Calculated properties

YCo2B6 in Cmmm
functional: r²SCAN
volume: 9 Å³/atom

CdFeF6 in P-1, triclinic
functional: r²SCAN+U
volume: 13 Å³/atom